| crystal | space group | method | quadrupole coupling size (O) [MHz] | highest NQR line (O) [MHz] | field gradient Vzz (N) [×10²¹ V/m²] | field gradient's asymmetry (N) | quadrupole coupling size (N) [MHz] | highest NQR line (N) [MHz] |
|---|---|---|---|---|---|---|---|---|
| monoclinic Cl5 K1 N1 O1 Os1 | P2$_{1}$/m, no. 11 | r²SCAN+rVV10 | 5.13 | 1.54 | -2.72 | 0.06 | 1.35 | 1.03 |